First-principles data

Ga3AlSi2O10 [Pnn2] by HISS (remark: doubtful: it includes the strain energy of another functional's geometry) -> E_mix (ref. Al2SiO5 and Ga2SiO5, both Pnnm) 3.000 meV/atom